First-principles data

| Compound | System | Theory | Remark | IIR per cell (E ⊥ surface) [km/mol] |
|---|---|---|---|---|
| α-cristobalite SiO₂(101) slab bearing 4.9 single silanols (≡Si-OH) per square nanometer of surface | band of the rock of CH3 bonded to Si (the highest in wavenumber of 3 such; 3 modes per cell) at the reacting site before the step O-SiMe3* + AlMe3 → O-AlMe2* + SiMe4 (earlier: SiMe3(NMe2) binds at O-H and loses NMe2 as HNMe2), 1.6 nm² cell | r2SCAN+rVV10 | not checked against measurements | 25 |